compound	symmetry	functional	bulk modulus B [GPa]
BaIr2Co	R3m	PBEsol	105